With r²SCAN+SOC, we obtain for negative charge carriers (e⁻) in ZnIn3AsSe4 in P1 a Seebeck coefficient at 300 K (doping 1e+18 per cm³) of -230 μV/K, a Seebeck coefficient at 300 K (doping 1e+19 per cm³) of -81 μV/K and a Seebeck coefficient at 300 K (doping 1e+20 per cm³) of -23 μV/K.

With r²SCAN+SOC, we obtain for negative charge carriers (e⁻) in Ba4Au2AsP in P2/m (remark: The undoped crystal's own electrons and holes change the coefficient by 10 μV/K or more up to 10¹⁸ per cm³ at 600 K and up to 10¹⁹ at 900 K, and the second set's often at heavier doping and lower temperature too. Those values hang on the gap, and on giving electrons and holes the same relaxation time. r2SCAN usually makes a gap too narrow. HSE06 gives these bands a gap of 0.93 eV) a Seebeck coefficient at 300 K (doping 1e+18 per cm³) of -429 μV/K, a Seebeck coefficient at 300 K (doping 1e+19 per cm³) of -244 μV/K, a Seebeck coefficient at 300 K (doping 1e+20 per cm³) of -98 μV/K and a Seebeck coefficient at 300 K (doping 1e+21 per cm³) of -29 μV/K.

Calculations on negative charge carriers (e⁻) in cadmium sulfide in R3m with HSE06+SOC yield a Seebeck coefficient at 300 K (doping 1e+18 per cm³) of -271 μV/K, a Seebeck coefficient at 300 K (doping 1e+19 per cm³) of -105 μV/K and a Seebeck coefficient at 300 K (doping 1e+20 per cm³) of -27 μV/K.

Calculations on negative charge carriers (e⁻) in C10H12O14Y2 in P-1 with HSE06+SOC (remark: The electrons are so heavy that they may hop rather than move in bands, which the calculation assumes) yield a Seebeck coefficient at 300 K (doping 1e+18 per cm³) of -752 μV/K, a Seebeck coefficient at 300 K (doping 1e+19 per cm³) of -553 μV/K, a Seebeck coefficient at 300 K (doping 1e+20 per cm³) of -354 μV/K and a Seebeck coefficient at 300 K (doping 1e+21 per cm³) of -140 μV/K.

With r²SCAN+SOC, we obtain for negative charge carriers (e⁻) in AgCuCdSiSe4 in I-4 (remark: The undoped crystal's own electrons and holes change the coefficient by 10 μV/K or more up to 10¹⁸ per cm³ at 900 K, and the second set's often at heavier doping and lower temperature too. Those values hang on the gap, and on giving electrons and holes the same relaxation time. r2SCAN usually makes a gap too narrow. HSE06 gives these bands a gap of 1.32 eV) a Seebeck coefficient at 300 K (doping 1e+18 per cm³) of -218 μV/K, a Seebeck coefficient at 300 K (doping 1e+19 per cm³) of -76 μV/K and a Seebeck coefficient at 300 K (doping 1e+20 per cm³) of -24 μV/K.

With r²SCAN+SOC, we obtain for free holes in Ta3Ru5B2 in P4/mbm (remark: The undoped crystal's own electrons and holes change the coefficient by 10 μV/K or more up to 10²¹ per cm³ at 300 K, up to 10²¹ at 600 K and up to 10²¹ at 900 K, and the second set's often at heavier doping and lower temperature too. Those values, of which some even have their sign reversed, hang on the overlap, and on giving electrons and holes the same relaxation time. r2SCAN can close a real gap. HSE06 gives these bands no gap) a Seebeck coefficient at 300 K (doping 1e+18 per cm³) of -3 μV/K, a Seebeck coefficient at 300 K (doping 1e+19 per cm³) of -3 μV/K, a Seebeck coefficient at 300 K (doping 1e+20 per cm³) of -3 μV/K and a Seebeck coefficient at 300 K (doping 1e+21 per cm³) of -2 μV/K.

Calculations on free holes in zircon erbium orthovanadate with HSE yield a Seebeck coefficient at 300 K (doping 1e+18 per cm³) of 709 μV/K, a Seebeck coefficient at 300 K (doping 1e+19 per cm³) of 511 μV/K, a Seebeck coefficient at 300 K (doping 1e+20 per cm³) of 314 μV/K and a Seebeck coefficient at 300 K (doping 1e+21 per cm³) of 137 μV/K.

Calculations on free holes in scandium(III) sulfide in Fddd with HSE06+SOC yield a Seebeck coefficient at 300 K (doping 1e+18 per cm³) of 501 μV/K, a Seebeck coefficient at 300 K (doping 1e+19 per cm³) of 306 μV/K, a Seebeck coefficient at 300 K (doping 1e+20 per cm³) of 139 μV/K and a Seebeck coefficient at 300 K (doping 1e+21 per cm³) of 44 μV/K.